Crystal, Symmetry, Functional, Result
Ge4 Ir2 La1, Pnma, r²SCAN, mean Bader charge (La) 1.49 e; mean Bader charge (Ir) -1.11 e; mean Bader charge (Ge) 0.18 e
As3 Pd5 Sr1, Cmcm, r²SCAN, permittivity at 633 nm (ε1) -5.0; permittivity at 633 nm (ε2) 17
LaAg4Al, F-43m, r²SCAN, nearest neighbours (Ag–Ag) 2.78 Å; nearest neighbours (Ag–Al) 3.27 Å; nearest neighbours (La–Ag) 3.28 Å
La5 Sb1 Se4, I4/mmm, r2SCAN+rVV10, plasma frequency 4.29 eV; rms Fermi velocity 6.39 ×10⁵ m/s; resistivity times mean free path 17.9 ×10⁻¹⁶ Ω m²; lowest plasma frequency 4.10 eV; highest plasma frequency 4.38 eV; resistivity times mean free path along best axis 16.6 ×10⁻¹⁶ Ω m²